zinc-blende HfC [F-43m] by PBEsol -> volume 15.6 Å³/atom
S2W, vanadium replacing W in a sheet, V doping level: 25% by WC -> work function 5.73 eV
CoRuTaTi [P4mm, #99] by PBEsol -> energy of formation -0.39 eV/atom
ordered Cd0.5Mg0.5S [P3m1, #156] by HSE06@PBE -> calculated band gap 2.97 eV